Simulation summary

CaTa$_6$Sn$_6$ intermetallic (P6/mmm, No. 191) / r2SCAN meta-GGA / n(Ta 5d) per atom summed over filled states 4.2 / mean energy of the filled tantalum 5d states measured from the Fermi level -2.08 eV / n(Sn 5s) per atom summed over filled states 1.4 / mean energy of the filled tin 5s states measured from the Fermi level -7.83 eV / n(Sn 5p) per atom summed over filled states 2.9 / mean energy of the filled tin 5p states measured from the Fermi level -2.90 eV
Sc$_6$PS$_5$ (C2/m, No. 12) / r2SCAN meta-GGA / n(Sc 3d) per atom summed over filled states 1.9 / mean energy of the filled scandium 3d states measured from the Fermi level -3.60 eV / n(P 3p) per atom summed over filled states 4.0 / mean energy of the filled phosphorus 3p states measured from the Fermi level -3.87 eV / n(S 3p) per atom summed over filled states 4.8 / mean energy of the filled sulfur 3p states measured from the Fermi level -5.50 eV
LaRh$_2$Zn$_2$B (lanthanum rhodium zinc boride) (P4/mmm, No. 123) / r2SCAN meta-GGA / n(La 5d) per atom summed over filled states 2.4 / mean energy of the filled lanthanum 5d states measured from the Fermi level -2.53 eV / n(La 4f) per atom summed over filled states 0.2 / mean energy of the filled lanthanum 4f states measured from the Fermi level -1.83 eV / n(Rh 4d) per atom summed over filled states 8.4 / mean energy of the filled rhodium 4d states measured from the Fermi level -3.12 eV
Mg$_2$FeRuGe$_2$ (magnesium iron ruthenium germanide) (Ibam, No. 72) / r2SCAN meta-GGA / n(Fe 3d) per atom summed over filled states 6.8 / mean energy of the filled iron 3d states measured from the Fermi level -2.79 eV / n(Ru 4d) per atom summed over filled states 7.6 / mean energy of the filled ruthenium 4d states measured from the Fermi level -2.60 eV / n(Ge 4s) per atom summed over filled states 1.6 / mean energy of the filled germanium 4s states measured from the Fermi level -9.21 eV
La$_2$CuGa intermetallic (Pmmn, No. 59) / r2SCAN meta-GGA / n(Ga 4s) per atom summed over filled states 1.2 / mean energy of the filled gallium 4s states measured from the Fermi level -6.10 eV / n(Ga 4p) per atom summed over filled states 2.2 / mean energy of the filled gallium 4p states measured from the Fermi level -1.57 eV
ordered NaSe$_{0.5}$S$_{0.5}$ (P$\bar{6}$m2, No. 187) / r2SCAN meta-GGA / n(Se 4p) per atom summed over filled states 4.8 / normalized first moment of the occupied Se 4p projected density of states about the VBM -2.18 eV / n(S 3p) per atom summed over filled states 4.8 / normalized first moment of the occupied S 3p projected density of states about the VBM -2.63 eV
Tl2LaPuS4 (P2/m) / r2SCAN+rVV10 / n(Tl 6s) per atom summed over filled states 1.9 / normalized first moment of the occupied Tl 6s projected density of states about the VBM -4.69 eV / n(Tl 6p) per atom summed over filled states 0.9 / n(La 5d) per atom summed over filled states 1.7 / n(La 4f) per atom summed over filled states 0.2 / normalized first moment of the occupied La 4f projected density of states about the VBM -2.03 eV
Tl3UGe2Se6 (C2/m) / r2SCAN+rVV10 / n(Ge 4s) per atom summed over filled states 1.9 / normalized first moment of the occupied Ge 4s projected density of states about the VBM -6.25 eV / n(Ge 4p) per atom summed over filled states 1.8 / n(Se 4p) per atom summed over filled states 4.3 / normalized first moment of the occupied Se 4p projected density of states about the VBM -2.19 eV
As$_2$O$_5$ (P4$_1$2$_1$2, No. 92) / r2SCAN meta-GGA / n(As 4s) per atom summed over filled states 0.6 / normalized first moment of the occupied As 4s projected density of states about the VBM -10.15 eV / n(As 4p) per atom summed over filled states 1.2 / normalized first moment of the occupied As 4p projected density of states about the VBM -6.02 eV / n(O 2p) per atom summed over filled states 4.9 / normalized first moment of the occupied O 2p projected density of states about the VBM -2.93 eV
Sc$_4$AuS$_2$ (scandium gold sulfide) (Cmcm, No. 63) / r2SCAN meta-GGA / n(Sc 3d) per atom summed over filled states 1.9 / mean energy of the filled scandium 3d states measured from the Fermi level -2.37 eV / n(Au 5d) per atom summed over filled states 9.5 / mean energy of the filled gold 5d states measured from the Fermi level -5.12 eV / n(S 3p) per atom summed over filled states 4.7 / mean energy of the filled sulfur 3p states measured from the Fermi level -5.40 eV
C$_{13}$H$_{13}$N$_3$OS (P2$_1$, No. 4) / r2SCAN+rVV10 / n(N 2p) per atom summed over filled states 3.3 / normalized first moment of the occupied N 2p projected density of states about the VBM -5.80 eV / n(S 3p) per atom summed over filled states 4.4 / normalized first moment of the occupied S 3p projected density of states about the VBM -1.39 eV
K$_2$AgU$_3$Se$_8$ (potassium silver uranium selenide) (Cm, No. 8) / r2SCAN+rVV10 / n(K 3p) per atom summed over filled states 6.0 / mean energy of the filled potassium 3p states measured from the Fermi level -13.98 eV / n(Ag 4d) per atom summed over filled states 9.8 / mean energy of the filled silver 4d states measured from the Fermi level -3.53 eV / n(U 6d) per atom summed over filled states 2.4 / n(U 5f) per atom summed over filled states 2.9
LiAc4AgO8 (Cmmm) / r2SCAN meta-GGA / n(O 2p) per atom summed over filled states 4.8 / normalized first moment of the occupied O 2p projected density of states about the VBM -1.43 eV
Ba$_8$Sr$_2$Ga intermetallic (C2/m, No. 12) / r2SCAN meta-GGA / n(Ba 5p) per atom summed over filled states 6.0 / mean energy of the filled barium 5p states measured from the Fermi level -14.68 eV / n(Ga 4s) per atom summed over filled states 1.8 / mean energy of the filled gallium 4s states measured from the Fermi level -5.49 eV / n(Ga 4p) per atom summed over filled states 3.4 / mean energy of the filled gallium 4p states measured from the Fermi level -0.90 eV
VRu$_3$P$_2$ (vanadium ruthenium phosphide) (Pmc2$_1$, No. 26) / r2SCAN meta-GGA / n(V 3d) per atom summed over filled states 3.9 / mean energy of the filled vanadium 3d states measured from the Fermi level -1.95 eV / n(Ru 4d) per atom summed over filled states 7.2 / mean energy of the filled ruthenium 4d states measured from the Fermi level -3.11 eV / n(P 3p) per atom summed over filled states 3.4 / mean energy of the filled phosphorus 3p states measured from the Fermi level -5.63 eV
Au$_2$GeBi (R3m, No. 160) / r2SCAN meta-GGA / n(Au 5d) per atom summed over filled states 9.6 / mean energy of the filled gold 5d states measured from the Fermi level -4.72 eV / n(Ge 4s) per atom summed over filled states 1.7 / mean energy of the filled germanium 4s states measured from the Fermi level -8.26 eV / n(Ge 4p) per atom summed over filled states 2.8 / mean energy of the filled germanium 4p states measured from the Fermi level -3.80 eV
C$_9$H$_7$FeO$_4$ (P$\bar{1}$, No. 2) / r2SCAN+rVV10 / n(O 2p) per atom summed over filled states 4.4 / normalized first moment of the occupied O 2p projected density of states about the VBM -5.40 eV
Y$_5$Ir$_2$Ag$_2$ intermetallic (Cmce, No. 64) / r2SCAN meta-GGA / n(Y 4d) per atom summed over filled states 2.0 / mean energy of the filled yttrium 4d states measured from the Fermi level -2.16 eV / n(Ir 5d) per atom summed over filled states 8.2 / mean energy of the filled iridium 5d states measured from the Fermi level -2.71 eV / n(Ag 4d) per atom summed over filled states 9.7 / mean energy of the filled silver 4d states measured from the Fermi level -5.24 eV
rhombohedral AgBiSe2 (R-3m) / r2SCAN meta-GGA / n(Ag 4d) per atom summed over filled states 9.9 / normalized first moment of the occupied Ag 4d projected density of states about the VBM -3.63 eV / n(Bi 6s) per atom summed over filled states 2.0 / normalized first moment of the occupied Bi 6s projected density of states about the VBM -10.70 eV / n(Bi 6p) per atom summed over filled states 2.3 / n(Se 4p) per atom summed over filled states 4.7
K$_2$RaTa$_2$O$_7$ (potassium radium tantalum oxide) (I4/mmm, No. 139) / r2SCAN meta-GGA / n(K 3p) per atom summed over filled states 6.0 / normalized first moment of the occupied K 3p projected density of states about the VBM -11.96 eV / n(Ta 5d) per atom summed over filled states 2.4 / normalized first moment of the occupied Ta 5d projected density of states about the VBM -3.54 eV / n(O 2p) per atom summed over filled states 5.0 / normalized first moment of the occupied O 2p projected density of states about the VBM -2.18 eV
PdPt2B (Imma) / r2SCAN meta-GGA / n(Pd 4d) per atom summed over filled states 9.2 / mean energy of the filled palladium 4d states measured from the Fermi level -2.95 eV / n(Pt 5d) per atom summed over filled states 8.9 / mean energy of the filled platinum 5d states measured from the Fermi level -3.61 eV / n(B 2p) per atom summed over filled states 2.3 / mean energy of the filled boron 2p states measured from the Fermi level -5.16 eV
Rh$_6$In$_2$C (rhodium indium carbide) (P4/mmm, No. 123) / r2SCAN meta-GGA / n(Rh 4d) per atom summed over filled states 8.2 / mean energy of the filled rhodium 4d states measured from the Fermi level -2.54 eV / n(In 5s) per atom summed over filled states 1.1 / mean energy of the filled indium 5s states measured from the Fermi level -6.61 eV / n(In 5p) per atom summed over filled states 2.0 / mean energy of the filled indium 5p states measured from the Fermi level -3.71 eV
Mg$_3$Ru$_3$Ga$_2$B (magnesium ruthenium gallium boride) (P$\bar{6}$2m, No. 189) / r2SCAN meta-GGA / n(Ru 4d) per atom summed over filled states 7.6 / mean energy of the filled ruthenium 4d states measured from the Fermi level -1.90 eV / n(Ga 4s) per atom summed over filled states 1.4 / mean energy of the filled gallium 4s states measured from the Fermi level -6.75 eV / n(Ga 4p) per atom summed over filled states 2.7 / mean energy of the filled gallium 4p states measured from the Fermi level -3.05 eV
C4H10N14O3 (P-1) / r2SCAN+rVV10 / n(N 2p) per atom summed over filled states 3.2 / normalized first moment of the occupied N 2p projected density of states about the VBM -5.16 eV